Within r²SCAN+rVV10, Cs2BaZnBi2 (Pmc21) is found to have an electronic DOS at the Fermi energy of 0.022 per eV per atom.

Within DFT (r2SCAN), SrIrCuGa (R3m) is found to have an electronic DOS at the Fermi energy of 0.47 per eV per atom.